Simulation summary

Crystal & System & Functional & Remark & Result \\
\hline
gas-phase reaction NbCl4(NiPr2) → NbCl4 + NiPr2 & - & a collision-limit estimate on r²SCAN-D4//PBE0-D3(BJ) & not checked against measurements & log10 of an upper bound on the high-pressure rate constant in s⁻¹ (200 °C) -5.9; log10 of an upper bound on the high-pressure rate constant in s⁻¹ (300 °C) -1.3; log10 of an upper bound on the high-pressure rate constant in s⁻¹ (400 °C) 1.9 \\
a shorted capacitor of tetragonal (P4mm) BaTiO3 (001) between SrO-ended SrRuO3(001) electrodes & 17 cation planes thick, ending in TiO2, at -2.2% biaxial strain, cubic perovskite SrRuO3 strained to fit the film, abrupt single-domain model & RPBE on r²SCAN+rVV10 geometries & not checked against measurements; sensitive to spin; a band edge is near the Fermi level in r2SCAN+rVV10, so carriers may spill into the film & out-of-plane electric field in the film (negative if it opposes the polarization) -3.5 MV/cm \\
the reaction SiICH2CHCH2* → SiCH2CHCH2* + I* on Si-terminated CoSi2(111) & - & optB88-vdW//rev-vdW-DF2 & the same calculation in rev-vdW-DF2 missed its lab check & activation barrier from the adsorbed reactant 0.41 eV \\
Pca21-phase ZrO$_2$ doped with 6.25% Al and 3.12% Si (cation-site basis) and containing 1.56% compensating O vacancies (O-site basis) & zero stress, one Zr$_{29}$Al$_2$SiO$_{63}$ special quasirandom structure (SQS) & DFT-PBEsol & not checked against measurements; the polar phase is strongly distorted & computed band gap (counting any defect levels) 3.61 eV \\